First-principles data

Calculations on CoSbS (P213) with DFT-r2SCAN yield a number of electrons in occupied 3d states per Co atom of 7.9, an occupied Co 3d band center relative to the valence band maximum of -1.33 eV, a number of electrons in occupied 5s states per Sb atom of 1.7, an occupied Sb 5s band center relative to the valence band maximum of -8.94 eV, a number of electrons in occupied 5p states per Sb atom of 3.1 and an occupied Sb 5p band center relative to the valence band maximum of -3.29 eV. Calculations on BaPdGaSn (R3m, no. 160) with DFT-r2SCAN yield a number of electrons in occupied 5p states per Ba atom of 6.0, a barium 5p band centre (filled states only, Fermi level at zero) of -13.76 eV, a number of electrons in occupied 4d states per Pd atom of 9.4, a palladium 4d band centre (filled states only, Fermi level at zero) of -3.10 eV, a number of electrons in occupied 4s states per Ga atom of 1.4 and a gallium 4s band centre (filled states only, Fermi level at zero) of -5.89 eV. With DFT-r2SCAN, we obtain for La2Be2GeO7 (P-421m) a number of electrons in occupied 4p states per Ge atom of 1.0, an occupied Ge 4p band center relative to the valence band maximum of -4.40 eV, a number of electrons in occupied 2p states per O atom of 4.9 and an occupied O 2p band center relative to the valence band maximum of -2.22 eV. With DFT-r2SCAN, we obtain for Ba₂Mn₂OSe₂F₂ (I4/mmm, no. 139) a number of electrons in occupied 4p states per Se atom of 5.2, an occupied Se 4p band center relative to the valence band maximum of -2.78 eV, a number of electrons in occupied 2p states per F atom of 5.7 and an occupied F 2p band center relative to the valence band maximum of -5.43 eV. With DFT-r2SCAN, we obtain for TiTa₂Rh (P4mm, no. 99) a number of electrons in occupied 3d states per Ti atom of 2.8, a titanium 3d band centre (filled states only, Fermi level at zero) of -1.71 eV, a number of electrons in occupied 5d states per Ta atom of 4.0, a tantalum 5d band centre (filled states only, Fermi level at zero) of -2.28 eV, a number of electrons in occupied 4d states per Rh atom of 8.3 and a rhodium 4d band centre (filled states only, Fermi level at zero) of -3.43 eV. Calculations on Ca₆N₃HBr₂ (P3̄m1, no. 164) with DFT-r2SCAN yield a number of electrons in occupied 2p states per N atom of 4.9, an occupied N 2p band center relative to the valence band maximum of -0.38 eV, a number of electrons in occupied 1s states per H atom of 1.6, an occupied H 1s band center relative to the valence band maximum of -3.00 eV, a number of electrons in occupied 4p states per Br atom of 5.7 and an occupied Br 4p band center relative to the valence band maximum of -3.91 eV. With DFT-r2SCAN, we obtain for NaGaNb(PO₄)₃ (R3c, no. 161) a number of electrons in occupied 4s states per Ga atom of 0.5, an occupied Ga 4s band center relative to the valence band maximum of -8.04 eV, a number of electrons in occupied 4p states per Ga atom of 0.8, an occupied Ga 4p band center relative to the valence band maximum of -5.57 eV, a number of electrons in occupied 4d states per Nb atom of 2.5 and an occupied Nb 4d band center relative to the valence band maximum of -4.95 eV. Calculations on CeEuNi₂Sn₄ (Amm2, no. 38) with DFT-r2SCAN yield a number of electrons in occupied 5d states per Ce atom of 2.2, a cerium 5d band centre (filled states only, Fermi level at zero) of -2.30 eV, a number of electrons in occupied 4f states per Ce atom of 1.2, a cerium 4f band centre (filled states only, Fermi level at zero) of -0.47 eV, a number of electrons in occupied 5d states per Eu atom of 1.8 and a europium 5d band centre (filled states only, Fermi level at zero) of -2.88 eV. Calculations on RbMgAsS₃ (P2₁/m, no. 11) with r²SCAN+rVV10 yield a number of electrons in occupied 4p states per Rb atom of 6.0, an occupied Rb 4p band center relative to the valence band maximum of -10.30 eV, a number of electrons in occupied 4s states per As atom of 1.9, an occupied As 4s band center relative to the valence band maximum of -9.59 eV, a number of electrons in occupied 4p states per As atom of 2.6 and a number of electrons in occupied 3p states per S atom of 4.9. With r²SCAN+U+rVV10, we obtain for In2CrSnBr6 (P-1) a number of electrons in occupied 5s states per In atom of 1.9, an occupied In 5s band center relative to the valence band maximum of -2.52 eV, a number of electrons in occupied 5p states per In atom of 0.8, a number of electrons in occupied 3d states per Cr atom of 4.7, an occupied Cr 3d band center relative to the valence band maximum of -1.72 eV and a number of electrons in occupied 5s states per Sn atom of 1.9. With DFT-r2SCAN, we obtain for Y₃AgN (Imma, no. 74) a number of electrons in occupied 4d states per Y atom of 1.9, an yttrium 4d band centre (filled states only, Fermi level at zero) of -1.78 eV, a number of electrons in occupied 4d states per Ag atom of 9.7, a silver 4d band centre (filled states only, Fermi level at zero) of -4.97 eV, a number of electrons in occupied 2p states per N atom of 4.2 and a nitrogen 2p band centre (filled states only, Fermi level at zero) of -3.48 eV. Calculations on Co₂SnTa₄Se₁₂ (C2/m, no. 12) with r²SCAN+rVV10 yield a number of electrons in occupied 4p states per Se atom of 4.3 and a selenium 4p band centre (filled states only, Fermi level at zero) of -3.31 eV. With DFT-r2SCAN, we obtain for Ho4Ni13C4 (Cmmm) a number of electrons in occupied 5d states per Ho atom of 2.2, a holmium 5d band centre (filled states only, Fermi level at zero) of -2.94 eV, a number of electrons in occupied 3d states per Ni atom of 8.8, a nickel 3d band centre (filled states only, Fermi level at zero) of -2.18 eV, a number of electrons in occupied 2p states per C atom of 3.5 and a carbon 2p band centre (filled states only, Fermi level at zero) of -5.65 eV. With DFT-r2SCAN, we obtain for Sr2Pd6SnAs (R-3m) a number of electrons in occupied 4d states per Pd atom of 9.4, a palladium 4d band centre (filled states only, Fermi level at zero) of -2.91 eV, a number of electrons in occupied 5s states per Sn atom of 1.4, a tin 5s band centre (filled states only, Fermi level at zero) of -8.37 eV, a number of electrons in occupied 5p states per Sn atom of 3.0 and a tin 5p band centre (filled states only, Fermi level at zero) of -3.11 eV. With DFT-r2SCAN, we obtain for Pd₈Ga₂Te (Immm, no. 71) a number of electrons in occupied 5s states per Te atom of 1.7, a tellurium 5s band centre (filled states only, Fermi level at zero) of -12.67 eV, a number of electrons in occupied 5p states per Te atom of 3.8 and a tellurium 5p band centre (filled states only, Fermi level at zero) of -5.34 eV. With DFT-r2SCAN, we obtain for MgNb₃Co₈ (P3m1, no. 156) a number of electrons in occupied 4d states per Nb atom of 4.5, a niobium 4d band centre (filled states only, Fermi level at zero) of -2.36 eV, a number of electrons in occupied 3d states per Co atom of 7.7 and a cobalt 3d band centre (filled states only, Fermi level at zero) of -2.79 eV. With r²SCAN+rVV10, we obtain for Rb₂CaCuCl₅ (Cmc2₁, no. 36) a number of electrons in occupied 4p states per Rb atom of 6.0, an occupied Rb 4p band center relative to the valence band maximum of -10.77 eV, a number of electrons in occupied 3d states per Cu atom of 9.9, an occupied Cu 3d band center relative to the valence band maximum of -0.71 eV, a number of electrons in occupied 3p states per Cl atom of 5.7 and an occupied Cl 3p band center relative to the valence band maximum of -3.82 eV. Calculations on Cu₂AgAl₂ (P4/mbm, no. 127) with DFT-r2SCAN yield a number of electrons in occupied 3d states per Cu atom of 9.7, a copper 3d band centre (filled states only, Fermi level at zero) of -4.25 eV, a number of electrons in occupied 4d states per Ag atom of 9.8, a silver 4d band centre (filled states only, Fermi level at zero) of -5.64 eV, a number of electrons in occupied 3p states per Al atom of 2.7 and an aluminum 3p band centre (filled states only, Fermi level at zero) of -4.32 eV. With r²SCAN+U, we obtain for CrTi(PO₄)₂ (P1, no. 1) a number of electrons in occupied 3d states per Cr atom of 4.2, an occupied Cr 3d band center relative to the valence band maximum of -2.67 eV, a number of electrons in occupied 3d states per Ti atom of 2.0, an occupied Ti 3d band center relative to the valence band maximum of -5.64 eV, a number of electrons in occupied 3p states per P atom of 1.0 and an occupied P 3p band center relative to the valence band maximum of -7.73 eV. With r²SCAN+rVV10, we obtain for Sr₅Bi₃Br (P6₃/mcm, no. 193) a number of electrons in occupied 6s states per Bi atom of 1.8, an occupied Bi 6s band center relative to the valence band maximum of -10.69 eV, a number of electrons in occupied 6p states per Bi atom of 4.9, an occupied Bi 6p band center relative to the valence band maximum of -2.14 eV, a number of electrons in occupied 4p states per Br atom of 5.7 and an occupied Br 4p band center relative to the valence band maximum of -5.95 eV. Calculations on langasite-type La₃Ga₅SnO₁₄ with DFT-r2SCAN yield a number of electrons in occupied 2p states per O atom of 4.9 and an occupied O 2p band center relative to the valence band maximum of -1.68 eV. Calculations on YScMg₄Zn₂ (P4̄m2, no. 115) with DFT-r2SCAN yield a number of electrons in occupied 4d states per Y atom of 3.2, an yttrium 4d band centre (filled states only, Fermi level at zero) of -1.74 eV, a number of electrons in occupied 3d states per Sc atom of 2.4, a scandium 3d band centre (filled states only, Fermi level at zero) of -1.51 eV, a number of electrons in occupied 3d states per Zn atom of 10 and a zinc 3d band centre (filled states only, Fermi level at zero) of -7.33 eV. With DFT-r2SCAN, we obtain for Ta₂NbMo (F4̄3m, no. 216) a number of electrons in occupied 5d states per Ta atom of 4.0, a tantalum 5d band centre (filled states only, Fermi level at zero) of -1.78 eV, a number of electrons in occupied 4d states per Nb atom of 4.3, a niobium 4d band centre (filled states only, Fermi level at zero) of -1.88 eV, a number of electrons in occupied 4d states per Mo atom of 5.3 and a molybdenum 4d band centre (filled states only, Fermi level at zero) of -1.93 eV. Calculations on C₁₂H₉ClMnN₈ (P1̄, no. 2) with r²SCAN+rVV10 yield a number of electrons in occupied 3d states per Mn atom of 5.2, an occupied Mn 3d band center relative to the valence band maximum of -2.14 eV, a number of electrons in occupied 2p states per C atom of 2.6, an occupied C 2p band center relative to the valence band maximum of -6.17 eV, a number of electrons in occupied 2p states per N atom of 3.3 and an occupied N 2p band center relative to the valence band maximum of -5.57 eV. With DFT-r2SCAN, we obtain for Sc3ZrNi4 (R-3m) a number of electrons in occupied 3d states per Sc atom of 1.9, a scandium 3d band centre (filled states only, Fermi level at zero) of -2.27 eV, a number of electrons in occupied 4d states per Zr atom of 3.3, a zirconium 4d band centre (filled states only, Fermi level at zero) of -2.56 eV, a number of electrons in occupied 3d states per Ni atom of 8.9 and a nickel 3d band centre (filled states only, Fermi level at zero) of -2.18 eV. With DFT-r2SCAN, we obtain for Sr₂Pd₄Ga₃Sn (P4̄m2, no. 115) a number of electrons in occupied 5s states per Sn atom of 1.4, a tin 5s band centre (filled states only, Fermi level at zero) of -7.53 eV, a number of electrons in occupied 5p states per Sn atom of 2.8 and a tin 5p band centre (filled states only, Fermi level at zero) of -2.92 eV. With DFT-r2SCAN, we obtain for CuScTiS4 (Imma) a number of electrons in occupied 3d states per Cu atom of 9.7, a copper 3d band centre (filled states only, Fermi level at zero) of -2.02 eV, a number of electrons in occupied 3d states per Sc atom of 1.7, a number of electrons in occupied 3d states per Ti atom of 2.6, a titanium 3d band centre (filled states only, Fermi level at zero) of -3.33 eV and a number of electrons in occupied 3p states per S atom of 4.8. Calculations on LaRu₂P₂ (I4/mmm, no. 139) with DFT-r2SCAN yield a number of electrons in occupied 3p states per P atom of 3.4 and a phosphorus 3p band centre (filled states only, Fermi level at zero) of -4.77 eV. Calculations on LaY3Sc (C2/c) with DFT-r2SCAN yield a number of electrons in occupied 5d states per La atom of 2.5, a lanthanum 5d band centre (filled states only, Fermi level at zero) of -0.96 eV, a number of electrons in occupied 4f states per La atom of 0.1, a lanthanum 4f band centre (filled states only, Fermi level at zero) of -0.57 eV, a number of electrons in occupied 4d states per Y atom of 2.0 and an yttrium 4d band centre (filled states only, Fermi level at zero) of -0.90 eV. Calculations on La₂AgAl₇ (P4̄m2, no. 115) with DFT-r2SCAN yield a number of electrons in occupied 3p states per Al atom of 2.2 and an aluminum 3p band centre (filled states only, Fermi level at zero) of -3.32 eV. With DFT-r2SCAN, we obtain for YbMn₆Ge₆ (Amm2, no. 38) a number of electrons in occupied 4s states per Ge atom of 1.4, a germanium 4s band centre (filled states only, Fermi level at zero) of -9.00 eV, a number of electrons in occupied 4p states per Ge atom of 3.0 and a germanium 4p band centre (filled states only, Fermi level at zero) of -3.51 eV. With r²SCAN+rVV10, we obtain for Tl(NH₃)₂Br (C2/c, no. 15) a number of electrons in occupied 1s states per H atom of 0.5, an occupied H 1s band center relative to the valence band maximum of -6.64 eV, a number of electrons in occupied 4p states per Br atom of 5.6 and an occupied Br 4p band center relative to the valence band maximum of -0.98 eV.